alpha-titanium nitride iodide (Pmmn) was studied in r2SCAN+rVV10, where its hull distance equals 0.0 meV atom⁻¹, its E_coh per atom equals 5.11 eV per atom, its crystallographic density D_x equals 5.02 g cm⁻³ and its DFT+SOC formation energy equals -1.383 eV per atom.